Calculated properties

GGA-PBE run on Hf3ZrTi2N6 (space group #6), +1.5% biaxial strain parallel to (001) finished: lattice constant a = 5.554 Å, b lattice parameter = 3.204 Å, c-axis length = 7.641 Å, density = 9.848 g/cc, nearest-neighbor distance averaged over all atoms = 2.207 Å, min. Ti–1NN distance = 2.174 Å
GGA-PBEsol run on PdNi2 (space group P63/mmc), at 5 GPa finished: lattice constant a = 4.098 Å, c-axis length = 4.892 Å, density = 10.45 g/cc, nearest-neighbor distance averaged over all atoms = 2.393 Å, min. Pd–1NN distance = 2.366 Å, largest Pd–ligand distance in the first coordination shell = 2.663 Å
GGA-PBEsol run on CoCuGaSb (space group #26), -1% biaxial strain parallel to (001) finished: lattice constant a = 3.601 Å, b lattice parameter = 5.805 Å, c-axis length = 5.759 Å, density = 8.661 g/cc, nearest-neighbor distance averaged over all atoms = 2.437 Å, min. Ga–1NN distance = 2.359 Å
GGA-PBE run on Sr2RuNbO6 (space group #123), -0.8% biaxial strain parallel to (110) finished: lattice constant a = 4.030 Å, c-axis length = 7.910 Å, density = 6.014 g/cc, nearest-neighbor distance averaged over all atoms = 2.131 Å, min. Nb–1NN distance = 1.943 Å, largest Nb–ligand distance in the first coordination shell = 2.015 Å
r2SCAN+D3(BJ) run on γ-gallium selenide (space group #160), -2% biaxial strain parallel to (0001) finished: lattice constant a = 3.679 Å, density = 5.194 g/cc, nearest-neighbor distance averaged over all atoms = 2.431 Å, min. Ga–1NN distance = 2.426 Å, largest Ga–ligand distance in the first coordination shell = 2.435 Å; vs experiment: unstrained GaSe (hexagonal): density 5.03 g/cm³ (300 K); unstrained GaSe (hexagonal, c = 23.86 polytype, R3m): a = 3.74, c = 23.86 Å
GGA-PBEsol run on AgAuS (space group #63), +1.5% biaxial strain parallel to (001) finished: lattice constant a = 4.528 Å, b lattice parameter = 7.282 Å, c-axis length = 7.294 Å, density = 9.304 g/cc, nearest-neighbor distance averaged over all atoms = 2.396 Å, min. Ag–1NN distance = 2.410 Å; vs experiment: unstrained AgAuS (petrovskaite): density 9.44 g/cm³ (X-ray density)
GGA-PBEsol run on Sr2RuO2S2 (space group #139), +0.75% biaxial strain parallel to (110) finished: lattice constant a = 4.039 Å, c-axis length = 14.78 Å, density = 5.131 g/cc, nearest-neighbor distance averaged over all atoms = 2.346 Å, min. Ru–1NN distance = 2.020 Å, largest Ru–ligand distance in the first coordination shell = 2.020 Å
GGA-PBEsol run on Pt5CoSi2Ge (space group #6) finished: lattice constant a = 6.316 Å, b lattice parameter = 3.599 Å, c-axis length = 6.376 Å, density = 15.26 g/cc, nearest-neighbor distance averaged over all atoms = 2.391 Å, angle β between the conventional lattice vectors a and c = 119.1 °
GGA-PBE run on SrCaRu2O6 (space group #225) finished: lattice constant a = 7.883 Å, density = 5.774 g/cc, nearest-neighbor distance averaged over all atoms = 2.134 Å
GGA-PBE run on ordered Si0.5Ge0.5 (space group #166), +3% biaxial strain parallel to (10-10) finished: lattice constant a = 3.957 Å, c-axis length = 20.04 Å, density = 3.616 g/cc, nearest-neighbor distance averaged over all atoms = 2.441 Å, min. Ge–1NN distance = 2.467 Å, largest Ge–ligand distance in the first coordination shell = 2.494 Å
rev-vdW-DF2 run on CuGaO2 (space group Cmc21), +1.6% uniaxial strain along [001] finished: lattice constant a = 3.198 Å, b lattice parameter = 5.815 Å, c-axis length = 10.16 Å, density = 5.812 g/cc, nearest-neighbor distance averaged over all atoms = 1.891 Å, min. Ga–1NN distance = 1.838 Å; vs experiment: unstrained CuGaO2 (R-3m): density 6.034 g/cm³ (X-ray)
GGA-PBE run on GaAlAsSb (space group #156), -1.6% axial strain in the [0001] direction finished: lattice constant a = 4.223 Å, c-axis length = 6.839 Å, density = 4.613 g/cc, nearest-neighbor distance averaged over all atoms = 2.533 Å, min. Sb–1NN distance = 2.622 Å, largest Sb–ligand distance in the first coordination shell = 2.677 Å